When trigonal MgZnO2 in P3m1 (+1.5% biaxial strain parallel to (0001)) is calculated with PBEsol, the lattice parameter along the a axis is 3.316 Å, the unit-cell edge length c is 5.032 Å, the crystallographic density D_x is 4.216 g/cm^3, the average nearest-neighbor distance ⟨d_NN⟩ is 1.984 Å, the minimum first-shell distance around Mg is 1.977 Å and the maximum first-shell Mg–neighbour separation r_max is 1.998 Å. We ran PBEsol on tetragonal LaYAu2Bi4 in P4mm and found that its lattice parameter along the a axis is 4.647 Å, its unit-cell edge length c is 9.658 Å, its crystallographic density D_x is 11.61 g/cm^3 and its average nearest-neighbor distance ⟨d_NN⟩ is 3.107 Å. We ran PBE on HfGe2NbO8 in C222 (-1.2% uniaxial strain along [010]) and found that its lattice parameter along the a axis is 5.523 Å, its b-axis lattice constant is 10.08 Å, its unit-cell edge length c is 5.522 Å, its crystallographic density D_x is 5.885 g/cm^3, its average nearest-neighbor distance ⟨d_NN⟩ is 1.987 Å and its minimum first-shell distance around O is 1.968 Å. When tetragonal CsLiZnF4 in P4/mmm is calculated with r2SCAN, the lattice parameter along the a axis is 4.037 Å, the unit-cell edge length c is 6.934 Å, the crystallographic density D_x is 4.132 g/cm^3, the average nearest-neighbor distance ⟨d_NN⟩ is 2.162 Å, the minimum first-shell distance around F is 1.950 Å and the maximum first-shell F–neighbour separation r_max is 2.018 Å. We ran PBE on Ge3Si in P3m1 (-1.5% biaxial strain in the (0001) plane) and found that its lattice parameter along the a axis is 3.944 Å, its unit-cell edge length c is 13.20 Å, its crystallographic density D_x is 4.596 g/cm^3, its average nearest-neighbor distance ⟨d_NN⟩ is 2.423 Å, its minimum first-shell distance around Ge is 2.411 Å and its maximum first-shell Ge–neighbour separation r_max is 2.492 Å. We ran PBE on MgCr6Al2GaAs3 in P-6m2 (+1% biaxial strain in the (0001) plane) and found that its lattice parameter along the a axis is 5.052 Å, its unit-cell edge length c is 8.446 Å, its crystallographic density D_x is 6.090 g/cm^3, its average nearest-neighbor distance ⟨d_NN⟩ is 2.566 Å, its minimum first-shell distance around Mg is 2.817 Å and its maximum first-shell Mg–neighbour separation r_max is 3.274 Å. We ran r2SCAN on Sn2Si3C4Ge in Cm (+2% biaxial strain in the (001) plane) and found that its lattice parameter along the a axis is 6.045 Å, its b-axis lattice constant is 3.495 Å, its unit-cell edge length c is 14.34 Å, its crystallographic density D_x is 4.898 g/cm^3, its average nearest-neighbor distance ⟨d_NN⟩ is 2.029 Å and its out-of-plane strain ε_⊥ for the (001) orientation is -0.671 %. When hexagonal Pd4GeSn in P-6m2 (external pressure of 7.5 GPa) is calculated with r2SCAN, the lattice parameter along the a axis is 4.377 Å, the unit-cell edge length c is 5.526 Å, the crystallographic density D_x is 11.18 g/cm^3, the average nearest-neighbor distance ⟨d_NN⟩ is 2.594 Å and the mean first-shell distance at the Pd site is 2.819 Å. We ran PBEsol on monoclinic SrLa2SnO6 in P21/c (external pressure of 1.5 GPa) and found that its lattice parameter along the a axis is 9.043 Å, its b-axis lattice constant is 5.633 Å, its unit-cell edge length c is 5.978 Å, its crystallographic density D_x is 6.328 g/cm^3, its average nearest-neighbor distance ⟨d_NN⟩ is 2.167 Å and its minimum first-shell distance around La is 2.240 Å. We ran PBEsol on Ga3AlN4 in P3m1 and found that its lattice parameter along the a axis is 3.164 Å, its unit-cell edge length c is 10.28 Å, its crystallographic density D_x is 5.445 g/cm^3, its average nearest-neighbor distance ⟨d_NN⟩ is 1.924 Å, its minimum first-shell distance around N is 1.896 Å and its maximum first-shell N–neighbour separation r_max is 1.959 Å. When gray antimony (Sb) (+1% biaxial strain parallel to (0001)) is calculated with PBE, the lattice parameter along the a axis is 4.423 Å, the unit-cell edge length c is 11.35 Å, the crystallographic density D_x is 6.307 g/cm^3, the average nearest-neighbor distance ⟨d_NN⟩ is 2.967 Å, the minimum first-shell distance around Sb is 2.967 Å and the maximum first-shell Sb–neighbour separation r_max is 2.967 Å. As measured, unstrained Sb (A7, R-3m) has a = 4.3, c = 11.24 Å (hexagonal axes). As measured, unstrained Sb (alpha (grey), rhombohedral, R-3m) has a density of 6.68 g/cm³ (298 K). We ran PBE on tetragonal Rb2Mg2SbBi in P4mm and found that its lattice parameter along the a axis is 4.964 Å, its unit-cell edge length c is 8.737 Å, its crystallographic density D_x is 4.244 g/cm^3, its average nearest-neighbor distance ⟨d_NN⟩ is 3.244 Å, its minimum first-shell distance around Sb is 2.972 Å and its maximum first-shell Sb–neighbour separation r_max is 2.972 Å.